{"compound": "stannite Cu2HgGeS4", "space_group": "I-42m", "system": "P substituting for Hg, 1 in 4", "method": "r2SCAN", "unit-cell edge length a [Å]": 5.551, "lattice parameter c [Å]": 10.34, "avg. dopant–NN distance (4 neighbors) [Å]": 2.590, "ΔV_atom/V_atom [%]": 0.073}
{"compound": "AuIn2", "space_group": "Fm-3m", "system": "Be substituting for In, 1 in 16", "method": "PBEsol", "unit-cell edge length a [Å]": 6.476, "avg. dopant–NN distance (4 neighbors) [Å]": 2.608, "ΔV_atom/V_atom [%]": -2.800}
{"compound": "Ba₃FeSn₂O₉", "space_group": "P3̄m1", "system": "barium-site yttrium (site 2 of 2), substitution level 1/9", "method": "r2SCAN", "unit-cell edge length a [Å]": 5.741, "lattice parameter c [Å]": 7.070, "ΔV_atom/V_atom [%]": 0.197}
{"compound": "Si₂GeSn", "space_group": "Fmm2", "system": "silicon-site indium, substitution level 1/16", "method": "r2SCAN", "unit-cell edge length a [Å]": 4.094, "cell length b [Å]": 9.714, "lattice parameter c [Å]": 10.33, "avg. dopant–NN distance (4 neighbors) [Å]": 2.646, "ΔV_atom/V_atom [%]": 0.950}
{"compound": "kesterite-type Cu₂ZnGeTe₄", "system": "tellurium-site sulfur, substitution level 1/16", "method": "r2SCAN", "unit-cell edge length a [Å]": 5.990, "lattice parameter c [Å]": 11.86, "avg. dopant–NN distance (4 neighbors) [Å]": 2.338, "ΔV_atom/V_atom [%]": -2.225}
{"compound": "Ta₆Co₇", "space_group": "R3̄m", "method": "r2SCAN", "unit-cell edge length a [Å]": 4.825, "lattice parameter c [Å]": 25.94}
{"compound": "Al₄PAsSb₂", "space_group": "Pmm2", "method": "r2SCAN", "unit-cell edge length a [Å]": 4.151, "cell length b [Å]": 8.303, "lattice parameter c [Å]": 5.888}
{"compound": "Sr₃Mg₄Y", "space_group": "P4/mmm", "method": "r2SCAN", "unit-cell edge length a [Å]": 4.063, "lattice parameter c [Å]": 16.59}
{"compound": "B2 CoGa", "system": "gallium-site indium, substitution level 1/16", "method": "PBEsol", "unit-cell edge length a [Å]": 2.857, "avg. dopant–NN distance (8 neighbors) [Å]": 2.545, "ΔV_atom/V_atom [%]": 1.811}
{"compound": "Mg₃IrAu₂", "space_group": "P4/mmm", "system": "magnesium-site zinc (next to 4 Au, 4 Ir and 6 Mg), substitution level 1/12", "method": "r2SCAN", "unit-cell edge length a [Å]": 3.154, "lattice parameter c [Å]": 9.877, "avg. dopant–NN distance (14 neighbors) [Å]": 2.908, "ΔV_atom/V_atom [%]": -0.852}
{"compound": "Co₂PdNi₂", "space_group": "I4/mmm", "method": "PBEsol", "unit-cell edge length a [Å]": 2.534, "lattice parameter c [Å]": 17.67, "ρ_calc [g/cm3]": 10.00, "mean nearest-neighbour (NN) spacing [Å]": 2.446, "closest atom–atom distance [Å]": 2.424}
{"compound": "ZnN6", "space_group": "C2", "system": "Au substituting for Zn, 12.5% Au", "method": "HSE06", "unit-cell edge length a [Å]": 10.78, "cell length b [Å]": 6.040, "lattice parameter c [Å]": 7.631, "avg. dopant–NN distance (4 neighbors) [Å]": 2.179, "ΔV_atom/V_atom [%]": 1.637}
{"compound": "Hf5Ge3", "space_group": "P63/mcm", "system": "W substituting for Ge, 1 in 12", "method": "r2SCAN", "unit-cell edge length a [Å]": 7.968, "lattice parameter c [Å]": 5.572, "avg. dopant–NN distance (11 neighbors) [Å]": 2.881, "ΔV_atom/V_atom [%]": 0.970}
{"compound": "ZrSi₂ (zirconium disilicide)", "space_group": "P2₁/m", "method": "r2SCAN", "unit-cell edge length a [Å]": 3.688, "cell length b [Å]": 3.667, "lattice parameter c [Å]": 7.657, "ρ_calc [g/cm3]": 4.870, "mean nearest-neighbour (NN) spacing [Å]": 2.571, "average nearest-neighbor distance around Si (CN = 8) [Å]": 2.708, "measured": "ZrSi2 (orthorhombic, Cmcm): density 4880 kg/m³"}
{"compound": "NiAl", "space_group": "I41/amd", "method": "r2SCAN", "unit-cell edge length a [Å]": 3.467, "lattice parameter c [Å]": 7.901}
{"compound": "Fe₆Co₂PdNi₃", "space_group": "P2/m", "system": "cobalt-site aluminum, substitution level 1/4", "method": "PBEsol", "unit-cell edge length a [Å]": 5.061, "cell length b [Å]": 3.524, "lattice parameter c [Å]": 8.014, "avg. dopant–NN distance (12 neighbors) [Å]": 2.558, "ΔV_atom/V_atom [%]": 0.660}